Calculated properties

1. hexagonal Zr<sub>2</sub>S (0001) (space group P6<sub>3</sub>/mmc): r2SCAN+rVV10 surface energy 1.72 J/m2
2. VO2F (space group Pcca), (001) surface: r2SCAN+rVV10 surface energy 0.31 J/m2
3. orthorhombic TiTaB<sub>3</sub> (111) (space group Cmcm): DFT-PBEsol surface energy 3.59 J/m2
4. Ti2TaNbC4 (space group I-4m2), (100) surface: DFT-r2SCAN surface energy 1.67 J/m2
5. cubic Sc<sub>6</sub>WN<sub>8</sub> (311) (space group Fm-3m): DFT (LDA) surface energy 2.25 J/m2
6. pyrochlore Lu2Ti2O7 (space group Fd-3m), (110) surface: DFT-r2SCAN surface energy 1.34 J/m2
7. orthorhombic ScIn<sub>2</sub>GaO<sub>6</sub> (010) (space group Pna2<sub>1</sub>): DFT-r2SCAN surface energy 1.38 J/m2
8. MgNb2Ir2Zn3 (space group I-42d), (101) surface: DFT-r2SCAN (remark: may be polar) surface energy 2.07 J/m2